Within r2SCAN, an extra Ba atom in porous OSG (SiCOH) with CH3:Si = 2:3 (charge +1 e, most stable site in each amorphous cell, cell-averaged) (remark: this method missed its lab check; the glass is a bond-switching model) is found to have a nearest-neighbor distance of Ba of 2.80 angstrom.